Calculated properties

Within HSE06, tetragonal Tl₂SnClF₅ (space group I4mm) is found to have a calculated band gap of 4.92 eV.
tetragonal Ba₂Pd₃AuBi₄ (space group P4̄m2) was studied in r2SCAN+rVV10, where its interband ε2 (3 eV) equals 8.7 and its interband ε2 (5 eV) equals 6.9.
monoclinic Na₃Ca₂NpS₆ (space group C2/m) was studied in r2SCAN, where its calculated least direct gap equals 0.92 eV.
monoclinic HfTaTe₄ (space group P2/m) was studied in r2SCAN+rVV10, where its colour CIELAB (L*) equals 59, its colour CIELAB (a*) equals 9, its colour CIELAB (b*) equals -1 and its colour CIELAB (C*) equals 9.
tetragonal Pd₅Au₂Ga (space group I4/mmm) was studied in r2SCAN, where its interband ε2 (0.5 eV) equals 59, its interband ε2 (0.75 eV) equals 87, its interband ε2 (1 eV) equals 71, its interband ε2 (1.25 eV) equals 40, its interband ε2 (1.5 eV) equals 31 and its interband ε2 (2 eV) equals 19.
tetragonal TiTa₃Nb₄ (space group P4/mmm) was studied in r2SCAN, where its site moments (Ti) equals 0.60 μB and its site moments (Nb) equals 0.09 μB.
monoclinic Sc₅ZrSb₆ (space group C2/m) was studied in r2SCAN+rVV10, where its colour CIELAB (L*) equals 72, its colour CIELAB (a*) equals 1, its colour CIELAB (b*) equals 0.00 and its colour CIELAB (C*) equals 1.
rhombohedral Rb₂MnU₃O₁₁ (space group R3̄c) was studied in r2SCAN+U, where its mean Bader charge (Rb) equals 0.87 e, its mean Bader charge (Mn) equals 1.62 e, its mean Bader charge (U) equals 3.03 e and its mean Bader charge (O) equals -1.13 e.
Ti3V2Zn (space group P4/mmm) was studied in r2SCAN, where its bulk modulus equals 121 GPa.
monoclinic Ca₈PtSn₂ (space group C2/m) was studied in r2SCAN, where its permittivity at 633 nm (ε1) equals 0.25 and its permittivity at 633 nm (ε2) equals 16.
tetragonal Sr₂Au₄GaSn₃ (space group P4̄m2) was studied in r2SCAN, where its interband ε2 (3 eV) equals 9.5 and its interband ε2 (5 eV) equals 5.5.
Within r2SCAN, tetragonal TiTaMoGa (space group P4mm) is found to have a unscreened plasma energy of free electrons of 3.11 eV, a least unscreened plasma energy over polarisations of 3.03 eV, a lowest plasmon of 20.43 eV, a sunlight absorbed by an opaque piece of 43 %, a daylight through a 10 nm film of 15 % and a width of hyperbolic range of 0.00 eV.
YAlSe3 (space group Pm) was studied in r2SCAN+rVV10, where its bulk over shear modulus equals 1.71, its longitudinal sound speed equals 3.70 km/s, its transverse sound speed equals 2.12 km/s, its mean sound speed equals 2.36 km/s, its Debye temperature equals 233 K and its minimum lattice thermal conductivity equals 0.49 W/(m K).
rhombohedral PdAl was studied in r2SCAN, where its mean Bader charge (Pd) equals -1.83 e and its mean Bader charge (Al) equals 1.83 e.
Within r2SCAN, orthorhombic CrMnRu (space group Imma) is found to have a states at the Fermi level of 0.91 per eV per atom.
Within r2SCAN, monoclinic Pd₈Cu₂Sb (space group C2/m) is found to have a states at the Fermi level of 0.49 per eV per atom.
SrMnRhAs2 (space group I-4m2) was studied in r2SCAN, where its formation energy equals -0.85 eV per atom.
trigonal LaMg₂P₂ (space group P3̄m1) was studied in r2SCAN, where its states at the Fermi level equals 0.33 per eV per atom.
Within r2SCAN, tetragonal ZrW₆Mo (space group P4/mmm) is found to have a nearest neighbours (W–Mo) of 2.75 Å, a nearest neighbours (W–W) of 2.75 Å and a nearest neighbours (Zr–W) of 2.80 Å.
monoclinic IrPtGe₂ (space group P2₁/m) was studied in r2SCAN, where its unscreened plasma energy of free electrons equals 3.93 eV, its least unscreened plasma energy over polarisations equals 2.77 eV, its lowest plasmon equals 20.42 eV, its sunlight absorbed by an opaque piece equals 52 %, its daylight through a 10 nm film equals 26 % and its width of hyperbolic range equals 0.03 eV.
orthorhombic Pd₄Si (space group Fdd2) was studied in r2SCAN, where its resistivity times mean free path along worst axis equals 16.4 ×10⁻¹⁶ Ω m².
Within r2SCAN+rVV10, monoclinic Sn₄AsTe₂Se (space group P2/m) is found to have an interband ε2 (0.5 eV) of 32, an interband ε2 (0.75 eV) of 9.6, an interband ε2 (1 eV) of 10, an interband ε2 (1.25 eV) of 33, an interband ε2 (1.5 eV) of 65 and an interband ε2 (2 eV) of 47.
hexagonal LaIr₃B₂ (space group P6/mmm) was studied in r2SCAN, where its wavelength (dip in reflectance) equals 430 nm and its reflectance (dip in reflectance) equals 42 %.
Within r2SCAN+rVV10, tetragonal AgIn₄AlSe₈ (space group P4̄2m) is found to have a hole mass (in the ab plane) of 0.89 m_e and a hole mass (along c) of 36 m_e.